| compound | space group | case | functional | result |
|---|---|---|---|---|
| AuCuO | P2₁/m | under biaxial strain of +0.5% in the (100) plane | DFT (PBEsol) | strain energy per atom 0.084 meV/atom; avg. in-plane stress (+ = tension) 0.187 GPa |
| PtZr₃S₆Se₂ | R3̄m | under uniaxial strain of +1.6% in the [0001] direction | GFN1-xTB (tight binding) | strain energy per atom 0.534 meV/atom; axial stress under uniaxial loading (tensile positive) 0.524 GPa |
| Mo₆Co₇ μ phase | - | under uniaxial strain of +1.6% in the [0001] direction | SevenNet-0 (machine-learned potential) | strain energy per atom 1.938 meV/atom; axial stress under uniaxial loading (tensile positive) 2.994 GPa |
| LiSc₂BiO₆ | R3 | under biaxial strain of -1.5% in the (0001) plane | DFT (PBEsol) | strain energy per atom 4.404 meV/atom; avg. in-plane stress (+ = tension) -4.013 GPa |
| In₄Al₂P₅As | P3m1 | under biaxial strain of +1.6% in the (0001) plane, other dimensions fixed | GFN1-xTB (tight binding) | strain energy per atom 5.674 meV/atom; avg. in-plane stress (+ = tension) 2.223 GPa |
| Zn4SeTe2S | Cm | +1.6% uniaxial strain along [001], other dimensions held | Stillinger-Weber (force field) | strain energy per atom 2.324 meV/atom; axial stress under uniaxial loading (tensile positive) 1.833 GPa |
| Pt2AuSn4 | R-3m | +3% biaxial strain in the (0001) plane, other dimensions held | PET-OMat-S (machine-learned potential) | strain energy per atom 22.64 meV/atom; avg. in-plane stress (+ = tension) 4.835 GPa |
| InGa3BP5 | R3m | -2.25% biaxial strain in the (11-20) plane | DFT (r2SCAN) | strain energy per atom 12.55 meV/atom; avg. in-plane stress (+ = tension) -4.611 GPa |